Calculated properties

amorphous Al₂O₃ bearing 7.2 fluorine atoms per square nanometer, surface Al atom (bonded to F and 4 O, and to F of the adsorbate; 3.4 Å below the adsorbate-free surface's top heavy atom) beside reacted SiF4 (split into F3Si (on Al, F and O) and F (on Al)), adsorption density 0.90 nm⁻² by r2SCAN on r2SCAN+rVV10 geometries (remark: one small patch, and a learned potential made the glass; the surface is metastable, as it has a lower form; other products may be lower) -> Bader charge of Al (ground state) 2.53 e, Bader charge of Al (with the core hole, counting its charge) 3.02 e
AlN(0001) with 0.75 F per top-layer Al atom, surface Al atom (bonded to F and 3 N; 1.7 Å below the adsorbate-free surface's top heavy atom; one of 3 alike) beside reacted AlCl3 (split into AlCl2 (on Al and F) and Cl (on Al)), adsorption density 1.00 nm⁻² by r2SCAN on r2SCAN+rVV10 geometries (remark: the slab has an unscreened polarization field; other products may be lower) -> Bader charge of Al (ground state) 2.43 e, Bader charge of Al (with the core hole, counting its charge) 2.77 e, range of the initial-state Al 2p3/2 shifts over the like atoms (highest less lowest) 0.06 eV
bare Al(111), surface Al atom (bonded to 6 Al, and to N of the adsorbate; 0.6 Å above the adsorbate-free surface's top heavy atom) beside the adsorbed product of the step Hf(NMe2)4 → Hf(NMe2)3* + NMe2*, coverage 0.91 per nm² by r2SCAN on r2SCAN+rVV10 geometries (remark: the product may have lower forms) -> Bader charge of Al (ground state) 0.99 e, Bader charge of Al (with the core hole, counting its charge) -0.12 e
pristine RuAl(110), surface Al atom (bonded to 6 Ru and 3 Al, and to N of the adsorbate; 0.1 Å above the adsorbate-free surface's top heavy atom) beside intact adsorbed NH, adsorption density 1.00 nm⁻² by r2SCAN on r2SCAN+rVV10 geometries -> Bader charge of Al (ground state) 2.00 e, Bader charge of Al (with the core hole, counting its charge) 0.89 e